Simulation summary

Compound & Case & Functional & Remark & As-Si internuclear distance across the new bond in the optimized product structure [angstrom] & H-Si internuclear distance across the new bond in the optimized product structure [angstrom] \\
\hline
clean Si(001)-(2×1) with one Sb atom in the nearest equivalent top-layer site not bonded to the reaction site & reaction AsH3(g) → AsH2* + H* (dissociative adsorption) at the two atoms of one dimer (bare Si and bare Si), 2.36 nm² slab cell & r2SCAN+rVV10 & - & 2.38 & 1.49 \\
stepped silicon (001)-(2×1) surface, rebonded SB edge structure, all other surface sites capped by H & reaction AsH2C(CH3)3(g) → AsHC(CH3)3* + H* (dissociative adsorption) at the two atoms of the upper terrace's last dimer (bare Si and bare Si), 4.73 nm² slab cell & r2SCAN+rVV10 & - & 2.38 & 1.49 \\
bare Si$_{0.5}$Ge$_{0.5}$(001)-2×1 surface & reaction AsH3(g) → AsH2* + H* (dissociative adsorption) at the two atoms of one dimer (bare Si and bare Si), 2.46 nm² slab cell & r2SCAN+rVV10 & one random arrangement of the alloy & 2.38 & 1.49 \\